Calculated properties

A sheet of Cd2PCl (+2.4% uniaxial strain in its plane, at right angles to a shortest lattice vector) was studied in PBE, where its strain energy Es equals 1.617 meV/atom and its in-plane uniaxial stress (+ tensile, − compressive) equals 0.655 N/m.
Within PET-OMat-S+D3(BJ) (machine-learned potential), Hg2SeTe (P-4m2) (+3.6% shear strain between [110] and [001]) is found to have a strain energy Es of 1.448 meV/atom and a σ_shear of 0.408 GPa.
A sheet of GaS (-0.5% uniaxial strain in its plane, at right angles to a shortest lattice vector) was studied in PET-MAD-S 1.6 (machine-learned potential), where its strain energy Es equals 0.154 meV/atom and its in-plane uniaxial stress (+ tensile, − compressive) equals -0.434 N/m.
Within PBEsol, a sheet of GeSe (+3% uniaxial strain along a shortest lattice vector) is found to have a strain energy Es of 4.542 meV/atom and an in-plane uniaxial stress (+ tensile, − compressive) of 1.277 N/m.
Bi1 Fe2 O6 Sc1 (#146) (-1.5% (0001) biaxial strain) was studied in MACE-MPA-0 (machine-learned potential), where its strain energy Es equals 4.894 meV/atom and its half-trace of the in-plane stress tensor (compression negative) equals -4.223 GPa.
Bi1 Ge2 Sb3 Te8 (#6) (shear strain of +6.75% between the [100] and [010] directions) was studied in PBEsol, where its strain energy Es equals 8.096 meV/atom and its σ_shear equals 0.764 GPa.
Ni5Pd3 (I4/mmm) (-0.5% biaxial strain in the (001) plane) was studied in MACE-MPA-0 (machine-learned potential), where its strain energy Es equals 0.403 meV/atom and its half-trace of the in-plane stress tensor (compression negative) equals -1.026 GPa.
Within PBE, PbPt2S2Te (P-4m2) (+0.8% biaxial strain in the (100) plane) is found to have a strain energy Es of 1.036 meV/atom and a half-trace of the in-plane stress tensor (compression negative) of 0.866 GPa.
ordered Ga0.75Al0.25P0.875As0.125 (#156) (+2.25% (0001) biaxial strain) was studied in GFN1-xTB (tight binding), where its strain energy Es equals 10.29 meV/atom and its half-trace of the in-plane stress tensor (compression negative) equals 3.143 GPa.
As2 Hg1 O6 (#162) ((0001)-plane biaxial strain: +2.25%, cell clamped out of plane) was studied in PBEsol, where its strain energy Es equals 14.58 meV/atom and its half-trace of the in-plane stress tensor (compression negative) equals 8.995 GPa.
Co2 Ge8 Ni3 Pd3 (#6) (+0.8% (100) biaxial strain) was studied in SevenNet-0 (machine-learned potential), where its strain energy Es equals 0.487 meV/atom and its half-trace of the in-plane stress tensor (compression negative) equals 0.673 GPa.
Within MACE-MPA-0 (machine-learned potential), In3GaTe4 (I422) (-0.8% uniaxial strain along [001]) is found to have a strain energy Es of 0.301 meV/atom and a σ (uniaxial, tension positive) of -0.374 GPa.